Crystal & Space group & Functional & m$_e$* [m_e] \\
\hline
K2ReBr5Cl & I4mm & r2SCAN+rVV10 & 1.50 \\
rubidium sodium neptunium oxide Rb$_2$NaNpO$_4$ & P2/m, no. 10 & r2SCAN meta-GGA & 11.00 \\
Ra2DyCu2CoO7 & #47 & r2SCAN+U & 0.70 \\
BiIBr$_4$ & C2/c, no. 15 & r2SCAN+rVV10 & 1.30 \\
lanthanum manganese chromium oxide LaMnCrO$_6$ & P$\bar{3}$1c, no. 163 & r2SCAN+U & 2.60 \\
ZrHg$_3$O$_2$F$_6$ & P$\bar{3}$m1, no. 164 & r2SCAN+rVV10 & 0.68 \\
CoInTeO6 & P312 & r2SCAN+U & 0.34 \\
C$_4$H$_6$O$_3$ & P2$_1$/c, no. 14 & r2SCAN+rVV10 & 2.80 \\
Gd3Al4AmO12 & Pm & r2SCAN meta-GGA & 8.00 \\
AgPbC$_2$O$_6$ & C2/c, no. 15 & r2SCAN meta-GGA & 2.00 \\
potassium scandium chloride KScCl$_4$ & Pbcn, no. 60 & r2SCAN+rVV10 & 25.00 \\
Na$_2$Sb$_2$C$_2$O$_4$F$_6$ & C2/c, no. 15 & r2SCAN meta-GGA & 8.20 \\
C$_4$H$_8$ClN$_5$ & P$\bar{1}$, no. 2 & r2SCAN+rVV10 & 2.80 \\
RuTl$_2$Cl$_2$F$_4$ & P$\bar{1}$, no. 2 & r2SCAN meta-GGA & 20.00 \\
C$_6$H$_4$CuNO$_2$ & Fdd2, no. 43 & r2SCAN+rVV10 & 2.90 \\
cesium thallium tin oxide CsTlSnO$_3$ & C2/c, no. 15 & r2SCAN meta-GGA & 0.74 \\